First-principles data

Q: What does HSE06 on r²SCAN geometries give for an O atom (neighbours Ga at 1.87 Å (which has 4 O), Ga at 1.88 Å (3 O), In at 2.12 Å (5 O); 3.14 Å from the defect) at an O vacancy holding one H (charge 0; as H on metal; the missing O was bonded to 1 Ga and 2 Zn; nearest metals Ga at 1.8 Å, Zn at 1.9 Å, Zn at 2.1 Å, Zn at 2.8 Å and Zn at 3.8 Å) in amorphous InGaZnO4 of low density (5.24 g/cm³) (remark: not checked against measurements; a learned potential made the glass; it may ionize in a larger cell; this form is never the stable one in HSE06)?
A: The ¹⁷O Fermi contact term is -43.7 MHz, the smallest-magnitude principal component of the oxygen-17 hyperfine interaction is -38.7 MHz, the intermediate-magnitude ¹⁷O A-tensor principal component is -39.0 MHz and the principal ¹⁷O hyperfine coupling constant of largest magnitude is -53.5 MHz.